Calculated properties

crystal & method & remark & density ρ of the insulating film [g/cm^3] & insulator ε$_{∞}$ \\
\hline
Ta$_{2}$O$_{5}$/MoS$_{2}$ monolayer insulator-semiconductor interface & DFT-r2SCAN & a learned potential made the glass; this method failed its lab check & 6.855 & 3.909 \\
Tm$_{0.8}$Si$_{0.2}$O$_{1.37}$N$_{0.15}$/4H-SiC insulator-semiconductor interface & DFT-r2SCAN & a learned potential made the glass & 7.822 & 3.619 \\
Ga$_{0.6}$Y$_{0.4}$O$_{1.5}$/SiGe insulator-semiconductor interface & DFT-r2SCAN & a learned potential made the glass; this method failed its lab check & 4.951 & 3.507 \\
BeHfO$_{3}$/InGaAs$_{2}$ insulator-semiconductor interface & DFT-r2SCAN & a learned potential made the glass; this method failed its lab check & 7.036 & 3.651 \\